DFT results

Crystal, Symmetry, System, experiment, Method, Remark, Result
MoAs2, C2/m, +4.5% uniaxial strain along [001], "unstrained MoAs2 (C2/m): band gap 0 eV (a metal, no gap)", LDA, -, calculated bandgap 0.00 eV
AuBa2P2Pd, P-6m2, -, -, r2SCAN, -, K_0 69 GPa
ScIrGa2, Cmcm, at 4.5 GPa, -, HSE06, -, wavenumber of the lowest-lying optical phonon at the Brillouin zone centre (negative if imaginary) 69.79 cm-1
Ba3GaO, Pm-3m, -, -, PBEsol, -, K_0 37 GPa
PtRuW2, P4/mmm, -, -, HSE06, doubtful, density of states within about 0.2 eV of the Fermi energy 0.328 states/eV per atom
Cs2F5Ni, P4/mmm, -2.4% strain applied along the [001] axis, -, PBEsol, -, volume per atom 20.2 A^3/atom
MnV2, I4/mmm, under biaxial strain of -0.5% in the (110) plane, -, PET-OMat-S (machine-learned potential), without LO-TO splitting, highest optical phonon frequency at Γ 361 cm-1
Na3O4V, I-42m, -, Na3O4V (cubic): density 2.722 g/cm³, r2SCAN, -, ρ 2.593 g/cm3; average nearest-neighbour interatomic distance 1.933 Å; a 4.987 Å; lattice constant c 9.469 Å; mean distance between the sodium site and the 4 closest atoms 2.292 Å
Bi2Ga4PSb, R3m, -, -, PET-OMAD-S (machine-learned potential), -, G_Hill 21.87 GPa; isotropic Young's modulus in the Voigt–Reuss–Hill (VRH) scheme 56.96 GPa; elastic stiffness coefficient c11 78.74 GPa; elastic stiffness coefficient c12 33.77 GPa; elastic stiffness coefficient c13 27.89 GPa; elastic stiffness coefficient c33 95.33 GPa
BGaNP, P3m1, -, -, LAK, -, average electron effective mass 0.24 m_e
FePdPtTa, I-4m2, under biaxial strain of -1% in the (001) plane, -, PET-OMat-S (machine-learned potential), -, total energy per atom referenced to zero strain 2.559 meV per atom; mean biaxial stress (tension positive) -2.829 GPa
AgS2Y, P-42_1m, cell parameters taken from YAgSe2, -, GW (G0W0@r2SCAN), -, calculated bandgap 2.30 eV
CdPb3S2Se2, R-3m, -, -, LDA, -, directional harmonic mean hole mass ⟨1/m_h*⟩⁻¹ 0.321 m_e
Ag3Au, P6_3/mmc, -, -, PET-OMAD-S (machine-learned potential), -, E_form -0.03 eV atom⁻¹
ISeY, Pmmn, -, -, optB88-vdW, -, wavenumber of the lowest-lying optical phonon at the Brillouin zone centre (negative if imaginary) 40.24 cm-1
AlPdTiZn, F-43m, -, -, AM05, -, volume per atom 14.6 A^3/atom